Calculated properties

Ti$_{2}$Ni$_{3}$Cu$_{3}$ [R32] | MACE-MPA-0 (machine-learned potential) | enthalpy of formation: -0.2 eV per atom
4H(b)-tantalum(IV) selenide | LDA | electronic density of states near the Fermi level (within about 0.4 eV): 0.531 states/eV per atom
RbSc5Te7Se [Cm] | HSE06 | computed band gap E$_{g}$: 1.2 eV
Hf2TiNbSi8 [C222], neutral Hf-on-Si antisite (next to 3 Hf, 1 Nb, 9 Si and 1 Ti), 36-atom cell | r2SCAN | electronic density of states near the Fermi level (within about 0.4 eV): 0.321 states/eV per atom
Mg2HgSe3 [Cc], Tl substituting for Hg, 1 in 6 | PBEsol+D3 (remark: doubtful: it includes the strain energy of another functional's geometry) | substitutional energy: 0.4 eV
Ti$_{2}$Ru$_{3}$Sb$_{2}$ [R3m], point defect Bi$_{\mathrm{Sb}}$ (11-fold site), 1 in 14 | PBEsol | substitutional energy: 1.1 eV
ScZn2Ge [P4/mmm] | SOGGA | electronic density of states near the Fermi level (within about 0.4 eV): 0.308 states/eV per atom
RbLiCuAs [P2$_{1}$/m] | PBEsol | enthalpy of formation: -0.4 eV per atom
Sr$_{3}$Pd$_{2}$Sn$_{3}$ [C2/m] | HSE12s | computed band gap E$_{g}$: 0.0 eV
Zr$_{5}$TiC$_{6}$(100) [C2/m], 13.8 Å film | HISS | electron work function: 4.2 eV
Ag$_{5}$SnSe$_{6}$(010) [C2/m], 11.6 Å film | r2SCAN | specific surface energy: 0.5 J/m²
Li2SrSnSe4 [I-42m], neutral Li interstitial, 32-atom cell | LDA | computed width of the largest electronic gap close to E$_{F}$: 1.419 eV | computed E$_{gap}$ (HOMO-LUMO): 0.000 eV
ZrNbGa [P4/nmm], (100) surface, 7.6 Å film | optB88-vdW (remark: doubtful: it includes the strain energy of another functional's geometry) | specific surface energy: 2.1 J/m²
MgSnGe$_{2}$O$_{6}$(001) [C2/c], 8.0 Å film | HISS | computed direct band gap: 4.141 eV
Mg$_{2}$La$_{3}$Au$_{3}$Sn(010) [Amm2], 6.5 Å film | PBEsol | electron work function: 2.9 eV
Sc$_{2}$Rh$_{5}$B$_{2}$Ge [P4/mbm], point defect Ta$_{\mathrm{Sc}}$, 1 in 8 | PET-OMat-S (machine-learned potential) | substitutional energy: 1.8 eV
Zn$_{5}$SSe$_{3}$Te [R3m], point defect Cl$_{\mathrm{S}}$, 1 in 4 | LDA (remark: doubtful: it includes the strain energy of another functional's geometry) | substitutional energy: 1.2 eV
La4GaSb [C2/c] | HSEsol | electronic density of states near the Fermi level (within about 0.4 eV): 0.832 states/eV per atom
Ni$_{3}$Cu$_{2}$Ga(010) [Cmmm], 10.9 Å film | PBEsol | specific surface energy: 2.3 J/m²
lanthanum scandium oxide(001) [P2$_{1}$/m], 6.4 Å film | HSE06 | nearest-neighbor distance averaged over all atoms: 2.086 Å | extent of the slab's atomic coordinates along the surface normal: 4.562 Å | minimum interatomic distance: 2.003 Å
BaAg2SiSTe3 [P1], Bi substituting for Te (site 3 of 3), 5.56% Bi | r²SCAN50 | total magnetization of the cell: 1 μB | largest atomic spin magnetic moment: 0.294 μB
PtNiAl2, (110) film, about 8 Å thick, with Ti for the outermost Al | HSEsol | electron work function: 4.2 eV
Ca$_{2}$Rh$_{6}$B [Fm-3m], point defect Rh$_{\mathrm{Ca}}^{×}$, 36-atom cell | HISS | electronic density of states near the Fermi level (within about 0.4 eV): 0.469 states/eV per atom
HfZr3O8 [C222] | r²SCAN+D3(BJ) | computed width of the largest electronic gap close to E$_{F}$: 4.608 eV | computed E$_{gap}$ (HOMO-LUMO): 4.608 eV